Calculated properties

| Compound | Space group | Case | Functional | Remark | Result |
|---|---|---|---|---|---|
| Si0.5Ge0.5(100), with OH on each dimer's Si and H on its Ge, on alternate sides of the row | - | reaction Ge-H* + SiMe3(NMe2) → Ge-SiMe3* + HNMe2 (SiMe3(NMe2) = (dimethylamino)trimethylsilane), supercell area 1.22 nm², p<sub>gas</sub> = 10 Pa | transition-state theory on ωB97M-V//r2SCAN+rVV10 | r2SCAN+rVV10 missed its lab check on sticking probabilities; one random arrangement of the alloy; with estimated vibrations | common logarithm of the net per-site reaction rate in s⁻¹ at 150 °C, competition from other reactions ignored -8.3; common logarithm of the net per-site reaction rate in s⁻¹ at 250 °C, competition from other reactions ignored -7.1; common logarithm of the net per-site reaction rate in s⁻¹ at 350 °C, competition from other reactions ignored -6.3; common logarithm of the net per-site reaction rate in s⁻¹ at 450 °C, competition from other reactions ignored -5.7 |
| bare RuAl (110) substrate | - | Cl atom (bonded to W, and to Al and Ru of the surface) of intact adsorbed WOCl4, adsorbed at an areal density of 1.00/nm² | r2SCAN on r2SCAN+rVV10 geometries | at best metastable, as a reacted form is lower | Bader charge on Cl in the ground state -0.65 e; final-state partial charge on Cl from Bader analysis, including the charge of the core hole -0.08 e; increase in the adsorbate's Bader electron population with the core hole (an overestimate of the charge transfer) 0.59 |
| the aqueous equilibrium [CeF(H2O)7]³⁺ ⇌ [CeF(OH)(H2O)6]²⁺ + H⁺ | - | - | ωB97M-V/SMD//B3LYP-D4 with 12 explicit outer waters | this method missed its lab check; the method's mean absolute error on like measurements is 1.6 log units | acid dissociation exponent at 25 °C 1.1; standard Gibbs free energy of reaction at 25 °C 6.5 kJ mol⁻¹ |
| hydrolytic cleavage of the silicon–nitrogen bond of the SiBN model compound Si(NH<sub>2</sub>)<sub>3</sub>-NHBH<sub>2</sub> by H<sub>3</sub>O⁺ in aqueous acid | - | 3 additional explicit water molecules, 1 M etchant, associative mechanism | ωB97M-V/C-PCM//B3LYP-D4 | this method missed its lab check; probably overstates the barrier, as another protonated group would leave first; ωB97M-V's Si-N barriers are far below those from measured etch rates | Gibbs free energy barrier at 25 °C (largest rise from the reactants or any preceding minimum) 138.2 kJ mol⁻¹; common logarithm of the transition-state theory (TST) rate per bond per second in 1 molar etchant at 25 °C -11.4 |
| Ga-doped 3C-SiC (F-43m) with 3.12% of the Si sites substituted (1.5×10²¹ cm⁻³) | - | periodic dopants in the neutral charge state, lattice vectors of the r2SCAN-relaxed undoped host, spin-orbit effects omitted | HSE06 on r2SCAN geometries | this method missed its lab check | optical m* for p-type carriers 0.707 mₑ; ω<sub>p</sub> (unscreened) 1.72 eV |
| oxygen vacancy in W(110)/a-Al<sub>2</sub>O<sub>3</sub>/W(110) stack | - | site in the amorphous Al<sub>2</sub>O<sub>3</sub> film with 4 Al bonds, 5.8 Å from the electrode's outermost plane at interface 1, 8.8×10¹³ cm⁻² | r2SCAN | one site in one model; another charge is nearly as low; unstable Bader basins | number of electrons transferred from the defect to the electrode (Bader) -0.25 |
| gas-phase dissociative electron attachment e⁻ + NbO(OMe)2 → Nb(OMe)2 + O⁻ | - | - | CCSD(T)//ωB97X-D3(BJ) | not checked against measurements; some of this molecule's thresholds have a large triples correction | thermodynamic threshold energy at 0 K 5.91 eV |
| amorphous oxide of Ga and Zn in the atomic ratio 2:1 | - | O atom (bonded to 3 Ga; 3.56 Å from the defect) at interstitial H (charge -1; as a hydroxyl; nearest metals Ga at 2.4 Å, Ga at 2.4 Å, Ga at 2.5 Å, Ga at 2.5 Å and Ga at 2.6 Å) | r2SCAN | such values missed their lab check; a learned potential made the glass; metals trap two of the electrons, and in HSE06 such forms are almost never as stable as charge +1; the sign means little, as η is near 1 | ¹⁷O quadrupole coupling C_Q (eQV_zz/h) 4.85 MHz; EFG asymmetry parameter η 0.92 |
| BN | P63/mmc | cleavage on the (10-10) plane, layered hexagonal structure, cut between atomic planes 1.44 Å apart, with B and N outermost on both sides | r2SCAN+rVV10 | - | decohesion energy without relaxation at a separation of 1.4 Å beyond the equilibrium interplanar spacing 10.126 J m-2; decohesion energy without relaxation at a separation of 1.9 Å beyond the equilibrium interplanar spacing 11.426 J m-2; decohesion energy without relaxation at a separation of 2.6 Å beyond the equilibrium interplanar spacing 12.175 J m-2; decohesion energy without relaxation at a separation of 3.6 Å beyond the equilibrium interplanar spacing 12.435 J m-2; unrelaxed cleavage energy at full separation 12.527 J m-2 |
| a-InGaZnO<sub>4</sub> | - | O atom (bonded to 1 In, 1 Ga and 2 Zn at 1.82 to 2.48 Å), quenched structure 4, no defects | HSE06 on r2SCAN geometries | such values missed their lab check; a learned potential made the glass | ¹⁷O quadrupole coupling C_Q (eQV_zz/h) -2.23 MHz |
| Ca/Si co-substituted wurtzite AlN with cation-site fractions of 8.33% Ca and 8.33% Si | - | (0001) thin film, in-plane biaxial strain 0%, one Al<sub>40</sub>Ca<sub>4</sub>Si<sub>4</sub>N<sub>48</sub> quasirandom supercell, homogeneous ferroelectric switching along the path through the planar h-BN-like configuration | PBEsol | not checked against measurements | energy barrier to polarisation reversal, ΔE<sub>b</sub> 419.3 meV per formula unit; total energy change on polarization reversal with the dopant configuration frozen 1.9 meV per formula unit; half of the polarisation reversal 2P_s along the c-axis 131.7 μC cm⁻² |
| Nb5Te4 | I4/m | r2SCAN structure | r2SCAN with spin–orbit coupling | - | Fermi velocity averaged over the Fermi surface 3.64 ×10⁵ m/s |